{"compound": "Fe5As", "space_group": "Cmmm", "system": "(010) surface, 5.9 Å film", "method": "HSE12s", "DOS within ~0.2 eV of EF [states/eV per atom]": 0.268, "spin polarization near the Fermi level [%]": -0.36, "maximum spin magnetic moment on a single atom [μ_B]": 3.342}
{"compound": "TiTaGe", "space_group": "#139", "system": "Zr_Ta center, 1 of 10 replaced", "method": "HSE06", "substitution energy [eV]": 0.36}
{"compound": "Ce2Ni2Sn(001) slab", "space_group": "#71", "system": "3.9 Å slab", "method": "r2SCAN", "remark": "doubtful: it includes the strain energy of another functional's geometry", "surface formation energy [J/m^2]": 1.17}
{"compound": "SrCaAu2Zn2(11-20) slab", "space_group": "#164", "system": "9.0 Å slab", "method": "r2SCAN+SOC", "work function φ [eV]": 3.22}
{"compound": "Sr4PBiO", "space_group": "#107", "method": "B1WC", "theoretical widest gap in the density of states around EF [eV]": 1.706, "theoretical energy of the lowest unoccupied state relative to the highest occupied state [eV]": 1.706}
{"compound": "Hf3Co2Ni4Si6", "space_group": "C2/m", "system": "Zn substituting for Ni (site 1 of 2), 1 in 12", "method": "PBEsol", "DOS within ~0.4 eV of EF [states/eV per atom]": 0.600, "spin polarization near the Fermi level [%]": -3.14, "total spin magnetic moment of the cell [μ_B]": 2.441, "maximum spin magnetic moment on a single atom [μ_B]": 0.393}
{"compound": "La2Sb(001) slab", "space_group": "#62", "system": "21.0 Å slab", "method": "PBEsol", "DOS within ~0.2 eV of EF [states/eV per atom]": 1.202}
{"compound": "Ca2LaCu4Si4", "space_group": "#71", "system": "neutral V_Cu center (3-fold site), 33-atom supercell, referenced to the pure elements", "method": "SevenNet-l3i5 (machine-learned potential)", "formation enthalpy [eV]": 1.07}
{"compound": "Mn2Fe", "space_group": "C2/m", "system": "(100) surface, 13.0 Å film", "method": "MACE-MPA-0 (machine-learned potential)", "surface formation energy [J/m^2]": 2.72}
{"compound": "Mo2Zn", "space_group": "#164", "method": "PBEsol", "Debye temperature (elastic) [K]": 367.0}
{"compound": "Y2VO5", "space_group": "C2/c", "method": "r2SCAN", "lattice parameter a [Å]": 15.05, "lattice constant b [Å]": 6.830, "cell parameter along the c axis [Å]": 10.26, "β (conventional cell) [degrees]": 121.7}
{"compound": "ZrPd14Bi", "space_group": "P4/mmm", "system": "neutral Pd vacancy (site 5 of 5), 32-atom cell", "method": "PBEsol", "DOS within ~0.4 eV of EF [states/eV per atom]": 0.993}
{"compound": "GdPdSb", "space_group": "P63mc", "system": "(10-10) surface, 7.9 Å film", "method": "r2SCAN", "maximum spin magnetic moment on a single atom [μ_B]": 7.104}
{"compound": "GaCl", "space_group": "C2/m", "system": "sheet, 1 layer", "method": "LDA", "electron effective mass m* [m_0]": 0.09}
{"compound": "Sr2SiF8", "space_group": "#12", "method": "PET-MAD-S 1.6 (machine-learned potential)", "K0 [GPa]": 66}
{"compound": "PbTe", "system": "(11-20) film, about 11 Å thick", "method": "LDA", "work function φ [eV]": 4.62}
{"compound": "CrPdAs", "space_group": "Pnma", "system": "(001) surface, 15.1 Å film", "method": "MACE-MPA-0 (machine-learned potential)", "surface formation energy [J/m^2]": 0.96}
{"compound": "ZnHg3Ge2Te8", "space_group": "#5", "method": "r2SCAN", "E_mix (ref. Hg2GeTe4 and Zn2GeTe4, both I-4) [meV atom⁻¹]": 9.261}
{"compound": "AlMg2SbO6", "space_group": "#146", "method": "PBEsol", "Debye temperature (elastic) [K]": 722.7}
{"compound": "Ti2TaMo3", "space_group": "#99", "method": "PET-OMAD-S (machine-learned potential)", "K0 [GPa]": 172}
{"compound": "LaPdAuGe2(100) slab", "space_group": "#129", "system": "4.4 Å slab", "method": "r2SCAN", "DOS within ~0.2 eV of EF [states/eV per atom]": 0.644}
{"compound": "Mg3Pt12Ge", "space_group": "#123", "system": "neutral V_Pt center (site 3 of 5), 32-atom supercell, referenced to the pure elements", "method": "HSE06", "remark": "doubtful: it includes the strain energy of another functional's geometry", "formation enthalpy [eV]": 1.91}
{"compound": "Sc4ZrAg3", "space_group": "#123", "system": "Au_Ag center (14-fold site), 1 of 12 replaced", "method": "SOGGA11", "remark": "doubtful: it includes the strain energy of another functional's geometry", "substitution energy [eV]": -1.22}
{"compound": "CsCl-type CaPd(110) slab", "system": "12.3 Å slab", "method": "r2SCAN", "surface formation energy [J/m^2]": 0.80}
{"compound": "SrCaPd2P2", "space_group": "#25", "method": "r2SCAN+SOC", "DOS within ~0.4 eV of EF [states/eV per atom]": 0.423}
{"compound": "phosphorus pentabromide(001) slab", "space_group": "#57", "system": "8.4 Å slab", "method": "PBEsol", "average nearest-neighbor distance ⟨dNN⟩ [Å]": 2.300, "film thickness t from the outermost nuclear positions [Å]": 7.818, "minimum interatomic distance [Å]": 2.191}
{"compound": "Sc5SiS4(110) slab", "space_group": "#87", "system": "17.5 Å slab", "method": "PBEsol", "DOS within ~0.2 eV of EF [states/eV per atom]": 0.431}
{"compound": "BiCrF6", "space_group": "#148", "system": "neutral Cr_i center, 32-atom supercell, referenced to the pure elements", "method": "PBEsol", "formation enthalpy [eV]": 2.86}
{"compound": "SrNbNO2", "space_group": "#108", "method": "r2SCAN", "formation energy per atom [eV atom⁻¹]": -2.59}
{"compound": "PdAg8", "space_group": "#139", "method": "optB86b-vdW", "DOS within ~0.4 eV of EF [states/eV per atom]": 0.237}
{"compound": "MgY2Ga2", "space_group": "#127", "method": "r2SCAN", "lattice parameter a [Å]": 7.378, "cell parameter along the c axis [Å]": 4.283}
{"compound": "Al8C3N4", "space_group": "R-3m", "system": "In substituting for Al (next to 1 N), 1 in 24", "method": "HISS", "DOS within ~0.4 eV of EF [states/eV per atom]": 0.067}